Simulation summary

[DFT (r2SCAN)] Zr3Ga2 [P4/mbm], (301) surface: surface energy γ = 1.9 J/m²
[DFT (r2SCAN)] Y₃Cu₁₁ (123) surface [#71]: surface energy γ = 1.3 J/m²